Ti₃Br₂Cl₄ [P1] was studied in HSE06+D3, where its average distance between Br and its 3 nearest neighbours equals 2.578 Å.